r2SCANh gives KAg7B24O40 [P1] a cell volume per atom of 9.3 Å^3/atom.

r²SCAN gives a Hf4Ru5In(11-23) slab [#166] a surface energy per unit area of 2.57 J/m².

r²SCAN predicts that a B11 TiCu(001) slab has a surface energy per unit area of 2.02 J/m².

r²SCAN predicts that HfZr15O32 [#121] has a ΔE_f of -3.72 eV/atom.

r²SCAN predicts that Sc2SnSb [#63] has a magnetic moment of 0.00 μB/atom.

HSEsol gives Ag4PbZn7In4Te16 [#82] a ΔE_f of -0.43 eV/atom.

r²SCAN gives Cu3In [#194] a crystal density of 9.16 g/cm3, a ΔE vs. competing phases of 21 meV atom⁻¹, a cohesive energy of the solid of 3.53 eV/atom and a density of states at the Fermi level of 0.32 per eV per atom.

r2SCAN+rVV10 gives a MgGeTeO6(0001) slab [#163] (remark: may be polar) a surface energy per unit area of 2.53 J/m².